Computed values

B19 VPt (space group Pmma), (001) surface, 4.7 Å film
functional: r²SCAN
electron work function: 5.09 eV

Ge3Se4 (space group C2/m), (010) surface, 5.6 Å film
functional: PBEsol
electron work function: 4.68 eV

MoRuNi (space group P2_1/m), (010) slab, 8.4 Å film
functional: PBEsol
electron work function: 4.93 eV

MgSc2Fe (space group P4/mmm), (110) surface, 6.6 Å film
functional: r2SCAN+rVV10
electron work function: 3.75 eV

CeRh2B2C (space group I4/mmm), (100) slab, 3.8 Å film
functional: PBEsol
electron work function: 4.16 eV

CoPt4, (10-11)-oriented film, about 7 Å thick ({733} on the underlying cubic axes)
functional: PBEsol
electron work function: 5.62 eV

AlB2 (space group P6/mmm), (10-11) slab, 6.1 Å film
functional: HSE06
electron work function: 4.52 eV

TaW2Mo (space group F-43m), (110) slab, 6.7 Å film
functional: HSE06
electron work function: 4.82 eV

Be3N2, (10-10) film, about 7 Å thick, with Mn for the outermost Be
functional: PBEsol
electron work function: 3.88 eV

MgLa2Co2 (space group C2/m), (010) slab, 11.4 Å film
functional: PBEsol
electron work function: 3.45 eV

Hf6PdGa2 (space group P-62m), (10-10) surface, 13.5 Å film
functional: r²SCAN
electron work function: 4.11 eV

Au4Si, (110)-oriented film, about 8 Å thick, with Ag for the outermost Au
functional: PBEsol
electron work function: 4.04 eV